DFT results

Formula & Space group & Functional & Average distance from Mo to its 10 nearest neighbors [Å] \\
\hline
Ti2MoWGe4Si4 & C222 & r2SCAN meta-GGA & 2.715 \\